Simulation summary

C14H26CoO20S2 (space group P-1, No. 2) by r²SCAN+U+rVV10 → electron density of states mass 4.2 m_e, effective density of conduction states at 300 K 2.2e+20 per cm³, distance to the next conduction band of its spin 0.65 eV, distance to the conduction bottom of the other spin 0.00 eV, hole mass 6.1 m_e, hole density of states mass 5.7 m_e